Computed values

1. Li5TlO4 in P42/nmc, O vacancy, site 8g at 0.25 0.64 0.02: HSE06 (remark: further charges may be stable) transition level above valence band (+2/+1) 1.35 eV, transition level below conduction band (+2/+1) 1.95 eV, transition level above valence band (+1/0) 1.61 eV, transition level below conduction band (+1/0) 1.69 eV
2. Ti6ON2 (2-1-11) surface in #162, terminated by 3 Ti over ON2: r²SCAN surface energy 1.88 J/m2